Computed values

At the LAK on r2SCAN geometries level, a Ga atom (bonded to 4 O; 3.94 Å from the defect) at an O vacancy holding one H (charge +1; as H on metal; the missing O was bonded to 1 Ga and 3 Zn; nearest metals Ga at 1.9 Å, Zn at 2.1 Å, Zn at 2.7 Å, Zn at 3.3 Å and Zn at 3.4 Å) in low-density amorphous InGaZnO₄ (5.53 g/cm³) (remark: such values missed their lab check; a learned potential made the glass) shows a ⁷¹Ga quadrupole coupling constant (C_Q) of 17.6 MHz.